First-principles data

crystal, space group, case, functional, remark, result
Ti3Mo3Ge2Si, P31m, "neutral Ge vacancy, 27-atom cell", LDA, -, density of electronic states g(E) within roughly 0.4 eV on either side of the Fermi level 0.742 states/eV per atom
Cd2Sn2P3Sb, C2, "Se substituting for P (site 2 of 2), 1 in 12", r2SCAN, doubtful, ΔE_sub -0.09 eV
IrMgTaZn(110) surface, F-43m, film 17.7 angstroms in thickness, LDA, doubtful: it includes the strain energy of another functional's geometry, surface energy per unit area 2.01 J m⁻²
Ge2NpPd2(100) surface, I4/mmm, film 8.2 angstroms in thickness, LDA, -, workfunction 4.29 eV